RPBE gives a Si dangling bond with two C back-bonds and one N back-bond near the nitridated SiO₂/4H-SiC(112̄0) interface (0.6 Å into the 4H-SiC from interface 1, total charge 0, reaction: Si• + H2O → Si-OH + H) (remark: one path at one site in one model; the bonds that change differ from those named; not checked against measurements) an energy of the transition state relative to the neutral dangling bond alone and H2O in the gas of 1.24 eV and an energy of the final state relative to the neutral dangling bond alone and H2O in the gas of 0.63 eV.